Calculated properties

ZrRhAuZn (I-4m2)
functional: hybrid DFT (HSE06)
calculated bandgap energy: 0.0 eV

NaBeAs (P-6m2)
functional: DFT (LDA)
electron effective mass: 0.37 m0